First-principles data

Crystal	Case	Functional	Remark	Result
chlorine-passivated silicon (001) 2×1 surface at −1.5% strain parallel to the surface	reaction H2(g) + Cl* → H* + HCl(g) (exchange with a surface group; the two bonds swap partners) at a surface Si atom, 2.29 nm² surface cell	transition-state theory on r²SCAN+rVV10	not checked against measurements	log10 of the rate of crossing the barrier in s⁻¹ (from the gas at 1 Torr, per free site, 400 °C) -11.1; log10 of the rate of crossing the barrier in s⁻¹ (from the gas at 1 Torr, per free site, 600 °C) -7.6; log10 of the rate of crossing the barrier in s⁻¹ (from the gas at 1 Torr, per free site, 800 °C) -5.4; log10 of the rate of crossing the barrier in s⁻¹ (from the gas at 1 Torr, per free site, 1000 °C) -3.8
α-cristobalite SiO2(101) with 4.9 single silanols per nm²	reaction O-SiMe3* + BCl3 → O-BCl2* + SiMe3Cl (inhibitor's displacement; following O-H* + SiMe3(NMe2) → O-SiMe3* + HNMe2; the grafted Si is bonded to one O of the surface), 1.63 nm² cell	transition-state theory on ωB97M-V//r²SCAN+rVV10 with a CCSD(T) cluster correction	not checked against measurements	log10 of the rate of crossing the barrier in s⁻¹ (from the gas at 1 Torr, per free site, 100 °C) -17.3; log10 of the rate of crossing the barrier in s⁻¹ (from the gas at 1 Torr, per free site, 200 °C) -13.8; log10 of the rate of crossing the barrier in s⁻¹ (from the gas at 1 Torr, per free site, 300 °C) -11.5; log10 of the rate of crossing the barrier in s⁻¹ (from the gas at 1 Torr, per free site, 400 °C) -9.8; log10 of the rate constant of crossing the barrier in s⁻¹ (from the adsorbed state, 100 °C) -13.0; log10 of the rate constant of crossing the barrier in s⁻¹ (from the adsorbed state, 200 °C) -7.8